Computed values

According to r2SCAN with spin–orbit coupling, p-type transport in Ba2ZnSi2O7 (#15) has a maximum power factor divided by relaxation time at 300 K of 10 ×10¹⁰ W/(m K² s), a maximum power factor divided by relaxation time at 600 K of 16 ×10¹⁰ W/(m K² s) and a maximum power factor divided by relaxation time at 900 K of 16 ×10¹⁰ W/(m K² s).
According to r2SCAN with spin–orbit coupling, electrons as charge carriers in Bi2S3 (#167) (remark: The undoped crystal's own electrons and holes change the coefficient by 10 μV/K or more up to 10¹⁸ per cm³ at 600 K and up to 10¹⁹ at 900 K, and the second set's often at heavier doping and lower temperature too. Those values, of which some even have their sign reversed, hang on the gap, and on giving electrons and holes the same relaxation time. r2SCAN usually makes a gap too narrow. HSE06 gives these bands a gap of 0.86 eV) has a maximum power factor divided by relaxation time at 300 K of 16 ×10¹⁰ W/(m K² s), a maximum power factor divided by relaxation time at 600 K of 37 ×10¹⁰ W/(m K² s) and a maximum power factor divided by relaxation time at 900 K of 48 ×10¹⁰ W/(m K² s).
At the HSE06 with spin–orbit coupling level, electrons as charge carriers in monoclinic LaS2 shows a maximum power factor divided by relaxation time at 300 K of 2.7 ×10¹⁰ W/(m K² s), a maximum power factor divided by relaxation time at 600 K of 7.5 ×10¹⁰ W/(m K² s) and a maximum power factor divided by relaxation time at 900 K of 14 ×10¹⁰ W/(m K² s).
According to HSE06 with spin–orbit coupling, electrons in CuAuGa2S4 (I-4) has a maximum power factor divided by relaxation time at 300 K of 1.6 ×10¹⁰ W/(m K² s), a maximum power factor divided by relaxation time at 600 K of 4.4 ×10¹⁰ W/(m K² s) and a maximum power factor divided by relaxation time at 900 K of 7.9 ×10¹⁰ W/(m K² s).
According to HSE06 with spin–orbit coupling, holes in alpha-AlF3 (R-3c) (remark: The holes are so heavy that they may hop rather than move in bands, which the calculation assumes) has a maximum power factor divided by relaxation time at 300 K of 27 ×10¹⁰ W/(m K² s), a maximum power factor divided by relaxation time at 600 K of 43 ×10¹⁰ W/(m K² s) and a maximum power factor divided by relaxation time at 900 K of 47 ×10¹⁰ W/(m K² s).
According to HSE06 with spin–orbit coupling, p-type transport in CuSnIrS4 (#74) has a maximum power factor divided by relaxation time at 300 K of 12 ×10¹⁰ W/(m K² s), a maximum power factor divided by relaxation time at 600 K of 26 ×10¹⁰ W/(m K² s) and a maximum power factor divided by relaxation time at 900 K of 32 ×10¹⁰ W/(m K² s).
At the r2SCAN with spin–orbit coupling level, p-type transport in LaAlTe2 (#6) (remark: The undoped crystal's own electrons and holes change the coefficient by 10 μV/K or more up to 10¹⁸ per cm³ at 600 K and up to 10¹⁹ at 900 K, and the second set's often at heavier doping and lower temperature too. Those values hang on the gap, and on giving electrons and holes the same relaxation time. r2SCAN usually makes a gap too narrow. HSE06 gives these bands a gap of 0.56 eV) shows a maximum power factor divided by relaxation time at 300 K of 6.0 ×10¹⁰ W/(m K² s), a maximum power factor divided by relaxation time at 600 K of 22 ×10¹⁰ W/(m K² s) and a maximum power factor divided by relaxation time at 900 K of 42 ×10¹⁰ W/(m K² s).
According to HSE06 with spin–orbit coupling, electrons in Ca3SnTe4 (P4/mmm) has a peak thermoelectric power factor per relaxation time at 300 K for a thermopower magnitude of 100 μV/K or more of 7.8 ×10¹⁰ W/(m K² s) and a peak thermoelectric power factor per relaxation time at 600 K for a thermopower magnitude of 100 μV/K or more of 35 ×10¹⁰ W/(m K² s).
According to r2SCAN with spin–orbit coupling, electrons as charge carriers in Al(TeO3)F (#14) has a maximum power factor divided by relaxation time at 300 K of 13 ×10¹⁰ W/(m K² s), a maximum power factor divided by relaxation time at 600 K of 24 ×10¹⁰ W/(m K² s) and a maximum power factor divided by relaxation time at 900 K of 31 ×10¹⁰ W/(m K² s).
According to r2SCAN with spin–orbit coupling, electrons as charge carriers in TmAuSn (#216) (remark: The undoped crystal's own electrons and holes change the coefficient by 10 μV/K or more up to 10²⁰ per cm³ at 300 K, up to 10²⁰ at 600 K and up to 10²⁰ at 900 K, and the second set's often at heavier doping and lower temperature too. Those values hang on the overlap, and on giving electrons and holes the same relaxation time. r2SCAN can close a real gap. In the DFT code and without spin-orbit coupling, HSE06 gives these bands a gap of 0.19 eV) has a maximum power factor divided by relaxation time at 300 K of 12 ×10¹⁰ W/(m K² s), a maximum power factor divided by relaxation time at 600 K of 32 ×10¹⁰ W/(m K² s) and a maximum power factor divided by relaxation time at 900 K of 56 ×10¹⁰ W/(m K² s).
According to HSE06 with spin–orbit coupling, p-type transport in In2Te2S (#44) has a maximum power factor divided by relaxation time at 300 K of 7.1 ×10¹⁰ W/(m K² s), a maximum power factor divided by relaxation time at 600 K of 26 ×10¹⁰ W/(m K² s) and a maximum power factor divided by relaxation time at 900 K of 48 ×10¹⁰ W/(m K² s).
At the r2SCAN with spin–orbit coupling level, electrons as charge carriers in C12H12CdN12 (#2) shows a maximum power factor divided by relaxation time at 300 K of 6.6 ×10¹⁰ W/(m K² s), a maximum power factor divided by relaxation time at 600 K of 9.2 ×10¹⁰ W/(m K² s) and a maximum power factor divided by relaxation time at 900 K of 9.7 ×10¹⁰ W/(m K² s).
According to r2SCAN with spin–orbit coupling, holes in SrMg2O3 (Immm) has a peak thermoelectric power factor per relaxation time at 300 K for a thermopower magnitude of 100 μV/K or more of 4.9 ×10¹⁰ W/(m K² s).
At the r2SCAN with spin–orbit coupling level, p-type transport in La3Ta2N5Se2 (#139) (remark: The undoped crystal's own electrons and holes change the coefficient by 10 μV/K or more up to 10¹⁹ per cm³ at 600 K and up to 10²⁰ at 900 K, and the second set's often at heavier doping and lower temperature too. Those values, of which some even have their sign reversed, hang on the gap, and on giving electrons and holes the same relaxation time. r2SCAN usually makes a gap too narrow. HSE06 gives these bands a gap of 0.72 eV) shows a peak thermoelectric power factor per relaxation time at 300 K for a thermopower magnitude of 100 μV/K or more of 4.1 ×10¹⁰ W/(m K² s) and a peak thermoelectric power factor per relaxation time at 600 K for a thermopower magnitude of 100 μV/K or more of 14 ×10¹⁰ W/(m K² s).
According to r2SCAN with spin–orbit coupling, electrons as charge carriers in orthorhombic CaHfO3 has a maximum power factor divided by relaxation time at 300 K of 9.0 ×10¹⁰ W/(m K² s), a maximum power factor divided by relaxation time at 600 K of 32 ×10¹⁰ W/(m K² s) and a maximum power factor divided by relaxation time at 900 K of 56 ×10¹⁰ W/(m K² s).
At the r2SCAN with spin–orbit coupling level, electrons as charge carriers in orthorhombic Sb2Se3 (remark: The undoped crystal's own electrons and holes change the coefficient by 10 μV/K or more up to 10¹⁸ per cm³ at 900 K, and the second set's often at heavier doping and lower temperature too. Those values hang on the gap, and on giving electrons and holes the same relaxation time. r2SCAN usually makes a gap too narrow. HSE06 gives these bands a gap of 1.31 eV) shows a maximum power factor divided by relaxation time at 300 K of 12 ×10¹⁰ W/(m K² s), a maximum power factor divided by relaxation time at 600 K of 23 ×10¹⁰ W/(m K² s) and a maximum power factor divided by relaxation time at 900 K of 33 ×10¹⁰ W/(m K² s).
According to r2SCAN with spin–orbit coupling, electrons as charge carriers in SrAg2GeSe2S2 (#5) (remark: The undoped crystal's own electrons and holes change the coefficient by 10 μV/K or more up to 10¹⁸ per cm³ at 900 K, and the second set's often at heavier doping and lower temperature too. Those values hang on the gap, and on giving electrons and holes the same relaxation time. r2SCAN usually makes a gap too narrow. HSE06 gives these bands a gap of 1.09 eV) has a peak thermoelectric power factor per relaxation time at 300 K for a thermopower magnitude of 100 μV/K or more of 4.4 ×10¹⁰ W/(m K² s), a peak thermoelectric power factor per relaxation time at 600 K for a thermopower magnitude of 100 μV/K or more of 14 ×10¹⁰ W/(m K² s) and a peak thermoelectric power factor per relaxation time at 900 K for a thermopower magnitude of 100 μV/K or more of 30 ×10¹⁰ W/(m K² s).
According to HSE06 with spin–orbit coupling, electrons as charge carriers in Ti2GeO6 (#72) has a maximum power factor divided by relaxation time at 300 K of 10 ×10¹⁰ W/(m K² s), a maximum power factor divided by relaxation time at 600 K of 24 ×10¹⁰ W/(m K² s) and a maximum power factor divided by relaxation time at 900 K of 31 ×10¹⁰ W/(m K² s).
According to r2SCAN with spin–orbit coupling, electrons as charge carriers in α-Na2PtO3 has a maximum power factor divided by relaxation time at 300 K of 10 ×10¹⁰ W/(m K² s), a maximum power factor divided by relaxation time at 600 K of 19 ×10¹⁰ W/(m K² s) and a maximum power factor divided by relaxation time at 900 K of 24 ×10¹⁰ W/(m K² s).
According to HSE06 with spin–orbit coupling, electrons as charge carriers in cubic Ag2O has a maximum power factor divided by relaxation time at 300 K of 3.0 ×10¹⁰ W/(m K² s), a maximum power factor divided by relaxation time at 600 K of 8.4 ×10¹⁰ W/(m K² s) and a maximum power factor divided by relaxation time at 900 K of 15 ×10¹⁰ W/(m K² s).
At the r2SCAN with spin–orbit coupling level, p-type transport in Mg3Ta2O8 (#15) shows a maximum power factor divided by relaxation time at 300 K of 12 ×10¹⁰ W/(m K² s), a maximum power factor divided by relaxation time at 600 K of 19 ×10¹⁰ W/(m K² s) and a maximum power factor divided by relaxation time at 900 K of 19 ×10¹⁰ W/(m K² s).
At the HSE06 with spin–orbit coupling level, electrons as charge carriers in SrGeO4H2 (#122) shows a maximum power factor divided by relaxation time at 300 K of 2.7 ×10¹⁰ W/(m K² s), a maximum power factor divided by relaxation time at 600 K of 7.5 ×10¹⁰ W/(m K² s) and a maximum power factor divided by relaxation time at 900 K of 14 ×10¹⁰ W/(m K² s).
According to r2SCAN with spin–orbit coupling, p-type transport in NaPF6 (#225) (remark: The holes are so heavy that they may hop rather than move in bands, which the calculation assumes) has a maximum power factor divided by relaxation time at 300 K of 19 ×10¹⁰ W/(m K² s), a maximum power factor divided by relaxation time at 600 K of 17 ×10¹⁰ W/(m K² s) and a maximum power factor divided by relaxation time at 900 K of 14 ×10¹⁰ W/(m K² s).
At the HSE06 with spin–orbit coupling level, p-type transport in La3YZr4O14 (#166) shows a maximum power factor divided by relaxation time at 300 K of 28 ×10¹⁰ W/(m K² s), a maximum power factor divided by relaxation time at 600 K of 33 ×10¹⁰ W/(m K² s) and a maximum power factor divided by relaxation time at 900 K of 31 ×10¹⁰ W/(m K² s).